Calculated properties

bare (110) surface of rutile GeO2, recoil ejection of Ge from the surface, Ge sitting 1.09 Å below the top atom, 6-fold coordinated to substrate O, kicked straight out along the normal, lateral cell area 1.07 nm², 0 K
functional: DFT-r2SCAN
mean length of its Ge-O bonds to the surface (before the kick): 1.92 Å
Bader charge of the kicked Ge (before the kick): 2.37 e
mean Bader charge of the O bonded to it (before the kick): -1.18 e